LAK + Boltzmann transport run on Os2Al3-type Os2Al3(110) with a flat, clean surface, p(1×1) cell (remark: the same calculation in r2SCAN missed its lab check on pure metals) finished: diffusivity of surface scattering, 1 - p (0 if perfectly specular) = 0.299, dρ/d(1/t) per surface in the thick-film limit, averaged over transport directions = 17.23 μΩ cm nm, excess resistivity × film thickness per surface, thick-film limit, for current flow along [11̄0] = 10.58 μΩ cm nm, excess resistivity × film thickness per surface, thick-film limit, for current flow along [001] = 23.88 μΩ cm nm, diffuse scattering fraction 1 - p before relaxation (0 for specular scattering) = 0.253, resistivity increase due to surface scattering times film thickness, per surface, for thick films with specularity set to zero = 57.73 μΩ cm nm
PBEsol + Boltzmann transport run on C40 NbSi₂(101̄1)-Si surface, clean and flat, cut with its top layer 0.50 Å above the next (Nb/Si) layer, primitive surface cell (remark: the same calculation in r2SCAN missed its lab check on pure metals) finished: diffusivity of surface scattering, 1 - p (0 if perfectly specular) = 0.540, dρ/d(1/t) per surface in the thick-film limit, averaged over transport directions = 21.59 μΩ cm nm, excess resistivity × film thickness per surface, thick-film limit, for current flow along [12̄10] = 17.52 μΩ cm nm, excess resistivity × film thickness per surface, thick-film limit, for current flow along [101̄2̄] = 25.68 μΩ cm nm, diffuse scattering fraction 1 - p before relaxation (0 for specular scattering) = 0.533, resistivity increase due to surface scattering times film thickness, per surface, for thick films with specularity set to zero = 39.99 μΩ cm nm
PBEsol + SOC + Boltzmann transport run on Al-terminated P6322 Al5W(10-10) with a flat, clean surface, primitive surface cell (remark: the same calculation in r2SCAN missed its lab check on pure metals) finished: diffusivity of surface scattering, 1 - p (0 if perfectly specular) = 0.447, dρ/d(1/t) per surface in the thick-film limit, averaged over transport directions = 24.98 μΩ cm nm, excess resistivity × film thickness per surface, thick-film limit, for current flow along [12̄10] = 11.60 μΩ cm nm, excess resistivity × film thickness per surface, thick-film limit, for current flow along [0001] = 38.43 μΩ cm nm, diffuse scattering fraction 1 - p before relaxation (0 for specular scattering) = 0.459, resistivity increase due to surface scattering times film thickness, per surface, for thick films with specularity set to zero = 55.88 μΩ cm nm
LAK + Boltzmann transport run on annealed fcc Ir(111) surface with 3.9 randomly deposited O atoms per nm², configurational average (2 samples), supercell area A = 102 Å² (remark: the same calculation in r2SCAN missed its lab check) finished: diffusivity of surface scattering, 1 - p (0 if perfectly specular) = 0.927, slope of film resistivity versus inverse thickness per surface, thick-film limit = 5.49 μΩ cm nm
LAK + Boltzmann transport run on CsCl-type OsAl(110) with a flat, clean surface, primitive surface cell (remark: the same calculation in r2SCAN missed its lab check on pure metals; the bare face reconstructs in a wider cell) finished: diffusivity of surface scattering, 1 - p (0 if perfectly specular) = 0.472, dρ/d(1/t) per surface in the thick-film limit, averaged over transport directions = 5.23 μΩ cm nm, excess resistivity × film thickness per surface, thick-film limit, for current flow along [001] = 0.57 μΩ cm nm, excess resistivity × film thickness per surface, thick-film limit, for current flow along [11̄0] = 9.86 μΩ cm nm, diffuse scattering fraction 1 - p before relaxation (0 for specular scattering) = 0.448, resistivity increase due to surface scattering times film thickness, per surface, for thick films with specularity set to zero = 11.08 μΩ cm nm
r²SCAN + Boltzmann transport run on hcp Ru(10-11) roughened by a half-monolayer strip of its own atoms between two straight steps, cut with its top layer 0.34 Å above the next, steps about 14.6 Å apart, 79 Å² surface cell (remark: this method missed its lab check) finished: diffusivity of surface scattering, 1 - p (0 if perfectly specular) = 0.652, dρ/d(1/t) per surface in the thick-film limit, averaged over transport directions = 5.88 μΩ cm nm, surface-scattering resistivity × thickness per surface of a thick film, for transport along the steps in the [12̄10] direction = 4.11 μΩ cm nm, Δρ·d per surface (thick-film limit, current along [101̄2̄], across the steps) = 7.64 μΩ cm nm
r²SCAN + Boltzmann transport run on atomically smooth, adsorbate-free Si-terminated PtSi(001) with the MnP structure, terminated with the top layer 0.98 Å above the next ((Si)) layer, (1×1) surface cell (remark: this method missed its lab check on pure metals) finished: diffusivity of surface scattering, 1 - p (0 if perfectly specular) = 0.200, dρ/d(1/t) per surface in the thick-film limit, averaged over transport directions = 4.96 μΩ cm nm, excess resistivity × film thickness per surface, thick-film limit, for current flow along [010] = 7.87 μΩ cm nm, excess resistivity × film thickness per surface, thick-film limit, for current flow along [100] = 2.04 μΩ cm nm, diffuse scattering fraction 1 - p before relaxation (0 for specular scattering) = 0.149, resistivity increase due to surface scattering times film thickness, per surface, for thick films with specularity set to zero = 24.80 μΩ cm nm
PBEsol + Boltzmann transport run on Pd/Si-terminated Fe2P-type Pd2Si(0001) with a flat, clean surface, cut with its top layer 1.75 Å above the next (Pd/Si) layer, termination variant 2, primitive surface cell (remark: the same calculation in r2SCAN missed its lab check on pure metals) finished: diffusivity of surface scattering, 1 - p (0 if perfectly specular) = 0.118, slope of film resistivity versus inverse thickness per surface, thick-film limit = 6.12 μΩ cm nm, diffuse scattering fraction 1 - p before relaxation (0 for specular scattering) = 0.098, resistivity increase due to surface scattering times film thickness, per surface, for thick films with specularity set to zero = 51.79 μΩ cm nm
PBEsol + Boltzmann transport run on D513 Ni2Al3(11-20) with one adsorbed Cl atom per cell, periodic surface cell of 135 Å² (remark: the same calculation in r2SCAN missed its lab check on pure metals) finished: diffusivity of surface scattering, 1 - p (0 if perfectly specular) = 0.362, dρ/d(1/t) per surface in the thick-film limit, averaged over transport directions = 10.05 μΩ cm nm, excess resistivity × film thickness per surface, thick-film limit, for current flow along [0001] = 10.64 μΩ cm nm, excess resistivity × film thickness per surface, thick-film limit, for current flow along [11̄00] = 9.46 μΩ cm nm, diffuse scattering cross-section per defect, σ_diff = 34.0 Å², Δ(ρt) relative to the clean surface, per defect per nm² = 9.45 μΩ cm nm
r²SCAN + Boltzmann transport run on Ru₂Al₃(110) surface, Os₂Al₃ prototype, beneath a thin Al₂O₃ film quenched from the melt, 51 atoms/nm² layer, averaged over 2 samples, 155 Å² surface cell (remark: this method missed its lab check on pure metals; a learned potential made the layer) finished: diffusivity of surface scattering, 1 - p (0 if perfectly specular) = 0.844, dρ/d(1/t) per surface in the thick-film limit, averaged over transport directions = 42.98 μΩ cm nm, excess resistivity × film thickness per surface, thick-film limit, for current flow along [11̄0] = 29.04 μΩ cm nm, excess resistivity × film thickness per surface, thick-film limit, for current flow along [001] = 56.90 μΩ cm nm
PBEsol + Boltzmann transport run on hcp Ru(101̄0) substrate with a thin melt-and-quench Si₃N₄ coating, layer areal density 46 atoms nm⁻², mean over 2 realizations, cleaved with the outermost plane 0.78 Å above the second, in-plane cell area 92 Å² (remark: the same calculation in r2SCAN missed its lab check; a learned potential made the layer) finished: diffusivity of surface scattering, 1 - p (0 if perfectly specular) = 0.800, dρ/d(1/t) per surface in the thick-film limit, averaged over transport directions = 5.43 μΩ cm nm, excess resistivity × film thickness per surface, thick-film limit, for current flow along [12̄10] = 7.27 μΩ cm nm, excess resistivity × film thickness per surface, thick-film limit, for current flow along [0001] = 3.59 μΩ cm nm
PBEsol + Boltzmann transport run on fcc rhodium (110) surface with one adsorbed chlorine atom per cell, periodic surface cell of 123 Å² (remark: the same calculation in r2SCAN missed its lab check) finished: diffusivity of surface scattering, 1 - p (0 if perfectly specular) = 0.558, dρ/d(1/t) per surface in the thick-film limit, averaged over transport directions = 3.34 μΩ cm nm, excess resistivity × film thickness per surface, thick-film limit, for current flow along [11̄0] = 2.54 μΩ cm nm, excess resistivity × film thickness per surface, thick-film limit, for current flow along [001] = 4.14 μΩ cm nm, diffuse scattering cross-section per defect, σ_diff = 9.4 Å², Δ(ρt) relative to the clean surface, per defect per nm² = 0.57 μΩ cm nm
r²SCAN + Boltzmann transport run on CsCl-type IrAl(110) under a thin melt-quenched SiO2 layer deposited with about 4 extra O atoms per nm², 41 atoms/nm² layer, averaged over 2 samples, 101 Å² surface cell (remark: this method missed its lab check on pure metals; a learned potential made the layer; a wider cell would probably scatter more) finished: diffusivity of surface scattering, 1 - p (0 if perfectly specular) = 0.486, dρ/d(1/t) per surface in the thick-film limit, averaged over transport directions = 21.10 μΩ cm nm, excess resistivity × film thickness per surface, thick-film limit, for current flow along [001] = 16.52 μΩ cm nm, excess resistivity × film thickness per surface, thick-film limit, for current flow along [11̄0] = 25.52 μΩ cm nm
PBEsol + Boltzmann transport run on (001)-oriented MnP-type NiSi surface ending in a layer of Si and carrying one Cl adatom per simulation cell, surface termination: first layer 0.59 Å above second layer ((Ni)), surface unit cell area 103 Å² (remark: the same calculation in r2SCAN missed its lab check on pure metals; the bare face reconstructs in this cell) finished: diffusivity of surface scattering, 1 - p (0 if perfectly specular) = 0.444, dρ/d(1/t) per surface in the thick-film limit, averaged over transport directions = 7.70 μΩ cm nm, excess resistivity × film thickness per surface, thick-film limit, for current flow along [010] = 9.05 μΩ cm nm, excess resistivity × film thickness per surface, thick-film limit, for current flow along [100] = 6.38 μΩ cm nm, diffuse scattering cross-section per defect, σ_diff = 2.3 Å², Δ(ρt) relative to the clean surface, per defect per nm² = 0.41 μΩ cm nm
PBEsol + Boltzmann transport run on B20 PtAl(110)-Al surface, clean and flat, cut with its top layer 0.65 Å above the next (Al/Pt) layer, primitive surface cell (remark: the same calculation in r2SCAN missed its lab check on pure metals; leaves out conduction by topological surface states) finished: diffusivity of surface scattering, 1 - p (0 if perfectly specular) = 0.333, dρ/d(1/t) per surface in the thick-film limit, averaged over transport directions = 21.69 μΩ cm nm, excess resistivity × film thickness per surface, thick-film limit, for current flow along [001] = 17.57 μΩ cm nm, excess resistivity × film thickness per surface, thick-film limit, for current flow along [11̄0] = 25.80 μΩ cm nm, diffuse scattering fraction 1 - p before relaxation (0 for specular scattering) = 0.334, resistivity increase due to surface scattering times film thickness, per surface, for thick films with specularity set to zero = 65.08 μΩ cm nm
r²SCAN + Boltzmann transport run on fcc Rh(111) under a thin melt-quenched Al2O3 layer, layer of 50 atoms per nm², mean of 2 samples, 100 Å² surface cell (remark: this method missed its lab check; a learned potential made the layer) finished: diffusivity of surface scattering, 1 - p (0 if perfectly specular) = 0.823, slope of film resistivity versus inverse thickness per surface, thick-film limit = 4.27 μΩ cm nm
PBEsol + Boltzmann transport run on CsCl-type ScAl(110) roughened by a half-monolayer strip of its own atoms between two straight steps, step separation ~14.3 Å, 96 Å² surface supercell (remark: the same calculation in r2SCAN missed its lab check on pure metals; the bare face reconstructs in a wider cell) finished: diffusivity of surface scattering, 1 - p (0 if perfectly specular) = 0.406, dρ/d(1/t) per surface in the thick-film limit, averaged over transport directions = 15.40 μΩ cm nm, surface-scattering resistivity × thickness per surface of a thick film, for transport along the steps in the [001] direction = 4.69 μΩ cm nm, Δρ·d per surface (thick-film limit, current along [11̄0], across the steps) = 26.24 μΩ cm nm
r²SCAN + Boltzmann transport run on C54 TiSi2(001) with one adsorbed Ru atom per cell, 157 Å² surface cell, with a the shortest axis and c the longest (remark: this method missed its lab check on pure metals; the bare face reconstructs in this cell; includes a change of the whole surface's reconstruction) finished: diffusivity of surface scattering, 1 - p (0 if perfectly specular) = 0.774, dρ/d(1/t) per surface in the thick-film limit, averaged over transport directions = 12.72 μΩ cm nm, excess resistivity × film thickness per surface, thick-film limit, for current flow along [100] = 13.86 μΩ cm nm, excess resistivity × film thickness per surface, thick-film limit, for current flow along [010] = 11.57 μΩ cm nm, diffuse scattering cross-section per defect, σ_diff = 80.5 Å², Δ(ρt) relative to the clean surface, per defect per nm² = 13.22 μΩ cm nm
PBEsol + Boltzmann transport run on smooth, adsorbate-free (110)-oriented BCC W surface, p(1×1) cell (remark: the same calculation in r2SCAN missed its lab check) finished: diffusivity of surface scattering, 1 - p (0 if perfectly specular) = 0.059, dρ/d(1/t) per surface in the thick-film limit, averaged over transport directions = 0.79 μΩ cm nm, excess resistivity × film thickness per surface, thick-film limit, for current flow along [001] = 0.60 μΩ cm nm, excess resistivity × film thickness per surface, thick-film limit, for current flow along [11̄0] = 0.98 μΩ cm nm, diffuse scattering fraction 1 - p before relaxation (0 for specular scattering) = 0.064, resistivity increase due to surface scattering times film thickness, per surface, for thick films with specularity set to zero = 13.42 μΩ cm nm
r²SCAN + Boltzmann transport run on Al-terminated C15 Al2La(111) with a flat, clean surface, terminated with the top layer 1.76 Å above the next ((La)) layer, (1×1) surface cell (remark: this method missed its lab check on pure metals) finished: diffusivity of surface scattering, 1 - p (0 if perfectly specular) = 0.941, slope of film resistivity versus inverse thickness per surface, thick-film limit = 29.14 μΩ cm nm, diffuse scattering fraction 1 - p before relaxation (0 for specular scattering) = 0.953, resistivity increase due to surface scattering times film thickness, per surface, for thick films with specularity set to zero = 30.98 μΩ cm nm
LAK + Boltzmann transport run on D022 Al3Ti(112) with 16.4 O atoms per nm², deposited at random and annealed, configurational average (2 samples), supercell area A = 110 Å² (remark: the same calculation in r2SCAN missed its lab check on pure metals) finished: diffusivity of surface scattering, 1 - p (0 if perfectly specular) = 0.839, dρ/d(1/t) per surface in the thick-film limit, averaged over transport directions = 21.20 μΩ cm nm, excess resistivity × film thickness per surface, thick-film limit, for current flow along [111̄] = 25.09 μΩ cm nm, excess resistivity × film thickness per surface, thick-film limit, for current flow along [11̄0] = 17.30 μΩ cm nm
r²SCAN + Boltzmann transport run on bcc Mo(110) surface with one Ru adatom per surface cell, periodic surface cell of 112 Å² (remark: this method missed its lab check) finished: diffusivity of surface scattering, 1 - p (0 if perfectly specular) = 0.405, dρ/d(1/t) per surface in the thick-film limit, averaged over transport directions = 4.27 μΩ cm nm, excess resistivity × film thickness per surface, thick-film limit, for current flow along [001] = 5.05 μΩ cm nm, excess resistivity × film thickness per surface, thick-film limit, for current flow along [11̄0] = 3.49 μΩ cm nm, diffuse scattering cross-section per defect, σ_diff = 33.6 Å², Δ(ρt) relative to the clean surface, per defect per nm² = 3.54 μΩ cm nm
PBEsol + SOC + Boltzmann transport run on D022 Al3Hf(112) roughened by 0.5 monolayer of its own atoms on random lattice sites, mean of 2 samples, 116 Å² surface cell (remark: the same calculation in r2SCAN missed its lab check on pure metals) finished: diffusivity of surface scattering, 1 - p (0 if perfectly specular) = 0.870, dρ/d(1/t) per surface in the thick-film limit, averaged over transport directions = 23.25 μΩ cm nm, excess resistivity × film thickness per surface, thick-film limit, for current flow along [111̄] = 26.81 μΩ cm nm, excess resistivity × film thickness per surface, thick-film limit, for current flow along [11̄0] = 19.71 μΩ cm nm
PBEsol + Boltzmann transport run on Ni/Si-terminated L12 Ni3Si(100) with a flat, clean surface, p(1×1) cell (remark: the same calculation in r2SCAN missed its lab check on pure metals) finished: diffusivity of surface scattering, 1 - p (0 if perfectly specular) = 0.014, slope of film resistivity versus inverse thickness per surface, thick-film limit = 0.51 μΩ cm nm, diffuse scattering fraction 1 - p before relaxation (0 for specular scattering) = 0.009, resistivity increase due to surface scattering times film thickness, per surface, for thick films with specularity set to zero = 35.36 μΩ cm nm